Calculated properties

Calculations on a (11-20) slab of Cd$_2$SSe in P3m1 (6.4-Å-thick slab) with PET-OMAD-S (machine-learned potential) yield a specific surface energy of 0.4 J m⁻².
Calculations on a sheet of W2MoS6 in Cm (3 layers) with HSE06@PBE yield a theoretical lowest direct band-gap energy E$_{dir}$ of 2.137 eV.
Calculations on Sb$_4$SSe$_2$Te$_3$ in Cm with r2SCAN+D3(BJ) yield a V/N of 29 Å3/atom.
With DFT-r2SCAN, we obtain for TiHfS$_4$ in Pc a smallest interatomic separation of 2.351 Å.